DFT results

Task: estimate the r2SCAN result for the (11-2) facet of monoclinic Ce5Nb2O12 (#12).
Answer: electron work function 3.10 eV

Q: What does r2SCAN give for the (112) facet of tetragonal IrGa4Al (#140)?
A: The electron work function is 4.31 eV.

Task: estimate the r2SCAN result for the (21-30) surface of Ba3CaGa3 (P63/mmc).
Answer: electron work function 2.46 eV

Task: estimate the r²SCAN+rVV10 result for the (131) facet of orthorhombic Sc4TeS2 (#63).
Answer: electron work function 3.26 eV

Task: estimate the r²SCAN+rVV10 result for the (023) facet of monoclinic Pd5Ge (#12).
Answer: electron work function 5.07 eV

Task: estimate the r2SCAN result for the (101) facet of orthorhombic HoRuSi (#62).
Answer: electron work function 3.03 eV

Q: What does r2SCAN give for the (111) facet of orthorhombic BiMoO4 (#63)?
A: The electron work function is 4.91 eV.

Q: What does r2SCAN give for the (12-33) facet of trigonal Nb3W2Mo4 (#164)?
A: The electron work function is 3.94 eV.

Task: estimate the r2SCAN result for the (11-20) facet of hexagonal Zr9Re4P (#194).
Answer: electron work function 3.19 eV

Q: What does r2SCAN give for the (110) facet of tetragonal Ti3Al2 (#139)?
A: The electron work function is 3.89 eV.

Task: estimate the r2SCAN result for the (211) facet of tetragonal ScNi4As2 (#136) (treated as non-magnetic).
Answer: electron work function 4.51 eV

Task: estimate the r2SCAN result for the (10-12) facet of AlB2-type ZrB2.
Answer: electron work function 3.85 eV
When ZrB2 (P6/mmm) is measured, the work function is 3.7 eV (probably effective work function, thermionic emission).